Crystal	Case	Method	Remark	Thermochemical threshold at 0 K [eV]
the gas-phase dissociative ionization e⁻ + InH2(SiMe3) → InH(SiMe3)⁺ + H + 2 e⁻	-	B2GP-PLYP-D3(BJ)//ωB97X-D3(BJ)	not checked against measurements	8.48
gas-phase dissociative electron attachment e⁻ + 4-MeOC6H4NH2 → C7H8NO (SMILES COc1ccc([NH])cc1) + H⁻	parent molecule: 4-methoxyaniline	PBE0-D3(BJ)//ωB97X-D3(BJ)	not checked against measurements	3.03
gas-phase dissociative electron attachment e⁻ + GeEtCl2 → GeEtCl⁻ + Cl	-	CCSD(T)//ωB97X-D3(BJ)	not checked against measurements	1.56
gas-phase dissociative ionization e⁻ + AlMe(NH2) → Al(NH2) + CH3⁺ + 2 e⁻	-	CCSD(T)//ωB97X-D3(BJ)	not checked against measurements	11.43
the gas-phase ion-pair formation e⁻ + PFBr2 → PFBr⁺ + Br⁻ + e⁻	-	r2SCAN-D4//ωB97X-D3(BJ)	not checked against measurements	8.17
gas-phase ion-pair formation e⁻ + TaCl4(NEt2) → TaCl4⁻ + NEt2⁺ (rearranged) + e⁻	-	B2GP-PLYP-D3(BJ)//ωB97X-D3(BJ)	not checked against measurements; a ground state's spin is unsure	6.88
the gas-phase dissociative ionization e⁻ + SbH2Cl → SbH2 + Cl⁺ + 2 e⁻	-	ωB97M-V//ωB97X-D3(BJ)	not checked against measurements	16.19
gas-phase dissociative ionization e⁻ + GeH3(vinyl) → GeH2(vinyl)⁺ + H + 2 e⁻	-	ωB97M-V//ωB97X-D3(BJ)	not checked against measurements	10.57